{"formula": "atomic hydrogen on the silicon-terminated (112) face of tetragonal WSi2 precovered with tungsten at 18.5 atoms/nm²", "case": "in-plane cell area 1.24 nm²", "xc": "rev-vdW-DF2", "remark": "the layer is metastable", "shortest bond from adsorbate H to surface W [Å]": 1.88}
{"formula": "β-silicon nitride", "sg": "No. 176", "case": "complex of Al at the Si position and Mg at the Si position, most stable configuration of each charge state", "xc": "HSEsol", "remark": "the pair may not be bound; not checked against measurements", "transition level above valence band (-1/-2) [eV]": 1.56, "pressure coefficient of the transition level's height above the valence band (-1/-2) [meV/GPa]": 24, "pressure coefficient of the transition level's depth below the conduction band (-1/-2) [meV/GPa]": -11}
{"formula": "zirconium nitride", "sg": "No. 225", "case": "Re_{i} migration", "xc": "DFT (r2SCAN)", "remark": "not checked against measurements", "migration barrier (in all three dimensions) [eV]": 1.18, "solution energy at the highest saddle (against bulk Re) [eV]": 11.23}
{"formula": "Ru(0001), with a quarter layer of O in hcp hollows (2×2)", "case": "surface Ru atom (bonded to 9 Ru, and to C of the adsorbate; 1.2 Å below the adsorbate-free surface's top heavy atom) beside the adsorbed product of the step InMe3 → InMe2* + Me*, coverage 0.99 per nm²", "xc": "RPBE ΔSCF on r2SCAN+rVV10 geometries", "remark": "its lab check passed, but had no case like this; the product may have lower forms", "core-level Ru 3d5/2 binding energy (from the Fermi level, calibrated to one measured line) [eV]": 279.66, "core-level Ru 3d5/2 binding-energy shift (relative to the substrate's own line) [eV]": -0.34}